DFT results

With SevenNet-l3i5 (machine-learned potential), we obtain for CePt4 (I4/mmm) a shear modulus (Hill average) of 29.07 GPa, a Young's modulus (Hill average) of 82.46 GPa, an elastic constant C11 of 211.2 GPa, an elastic constant C12 of 161.2 GPa, an elastic constant C13 of 141.2 GPa and an elastic constant C33 of 208.7 GPa.

Calculations on PbFCl-type LaSeF (P4/nmm) with SevenNet-l3i5 (machine-learned potential) yield a shear modulus (Hill average) of 33.53 GPa, a Young's modulus (Hill average) of 89.06 GPa, an elastic constant C11 of 133.8 GPa, an elastic constant C12 of 71.63 GPa, an elastic constant C13 of 65.42 GPa and an elastic constant C33 of 109.8 GPa.

Calculations on tetragonal magnesium zinc oxide (MgZnO₂) (P4/mmm, #123) (3 + 3 superlattice) with PBEsol yield a shear modulus (Hill average) of 93.65 GPa, a Young's modulus (Hill average) of 238.1 GPa, a Poisson's ratio (Hill average) of 0.271, a longitudinal speed of sound in a polycrystal of 7.506 km/s, a transverse speed of sound in a polycrystal of 4.206 km/s and an elastic Debye temperature of 657.1 K.

With MACE-MPA-0 (machine-learned potential), we obtain for tetragonal thulium palladium platinum antimonide (Tm₂PdPtSb₂) (P4̄m2, #115) (1 + 1 superlattice) a shear modulus (Hill average) of 45.08 GPa, a Young's modulus (Hill average) of 117.9 GPa, a Poisson's ratio (Hill average) of 0.307, a longitudinal speed of sound in a polycrystal of 3.934 km/s, a transverse speed of sound in a polycrystal of 2.075 km/s and an elastic Debye temperature of 241.7 K.

Calculations on monoclinic CrVMoTaC₂ (Pm, #6) (1 + 1 superlattice) with PET-OMat-S (machine-learned potential) yield a shear modulus (Hill average) of 123.8 GPa, a Young's modulus (Hill average) of 319.9 GPa, a highest zone-centre vibration of the computed cell of 706.1 cm⁻¹, a Poisson's ratio (Hill average) of 0.292, a longitudinal speed of sound in a polycrystal of 6.683 km/s and a transverse speed of sound in a polycrystal of 3.623 km/s.

With MACE-MPA-0 (machine-learned potential), we obtain for tetragonal intermetallic FePd₂Ag (P4/mmm, #123) a shear modulus (Hill average) of 43.75 GPa, a Young's modulus (Hill average) of 118.0 GPa, an elastic constant C11 of 213.6 GPa, an elastic constant C12 of 64.57 GPa, an elastic constant C13 of 117.4 GPa and an elastic constant C33 of 147.3 GPa.

Calculations on HfPtNi4 (F-43m) with SevenNet-0 (machine-learned potential) yield a shear modulus (Hill average) of 66.61 GPa, a Young's modulus (Hill average) of 180.7 GPa, an elastic constant C11 of 284.8 GPa, an elastic constant C12 of 172.6 GPa, an elastic constant C44 of 74.68 GPa and a Poisson's ratio (Hill average) of 0.357.

With MACE-MPA-0 (machine-learned potential), we obtain for CdTiAlGa (Pmmm) (1 + 1 superlattice) a shear modulus (Hill average) of 56.72 GPa, a Young's modulus (Hill average) of 142.8 GPa, a highest zone-centre vibration of the computed cell of 261.8 cm⁻¹, a Poisson's ratio (Hill average) of 0.259, a longitudinal speed of sound in a polycrystal of 5.243 km/s and a transverse speed of sound in a polycrystal of 2.989 km/s.

With PET-OMat-S (machine-learned potential), we obtain for orthorhombic intermetallic Mn₂FeNi (Cmmm, #65) a shear modulus (Hill average) of 105.2 GPa, a Young's modulus (Hill average) of 240.1 GPa, a Poisson's ratio (Hill average) of 0.141, a longitudinal speed of sound in a polycrystal of 5.385 km/s, a transverse speed of sound in a polycrystal of 3.479 km/s and an elastic Debye temperature of 515.5 K.

With PET-MAD-S 1.6 (machine-learned potential), we obtain for BaCa2Zn2CdIn (R-3m) (2 + 2 superlattice) a shear modulus (Hill average) of 16.06 GPa, a Young's modulus (Hill average) of 40.99 GPa, an elastic constant C11 of 63.70 GPa, an elastic constant C12 of 23.44 GPa, an elastic constant C13 of 19.94 GPa and an elastic constant C33 of 34.36 GPa.

Calculations on orthorhombic RuPdBaSiGe (C222, #21) (1 + 1 superlattice) with PET-OMAD-S (machine-learned potential) yield a shear modulus (Hill average) of 45.39 GPa, a Young's modulus (Hill average) of 110.9 GPa, a Poisson's ratio (Hill average) of 0.222, a longitudinal speed of sound in a polycrystal of 4.181 km/s, a transverse speed of sound in a polycrystal of 2.499 km/s and an elastic Debye temperature of 301.6 K.

Calculations on A15 PtTa₃ with PET-MAD-S 1.6 (machine-learned potential) yield a shear modulus (Hill average) of 36.21 GPa, a Young's modulus (Hill average) of 101.9 GPa, an elastic constant C11 of 316.2 GPa, an elastic constant C12 of 115.0 GPa, an elastic constant C44 of 15.23 GPa and a highest zone-centre vibration of the computed cell of 254.8 cm⁻¹.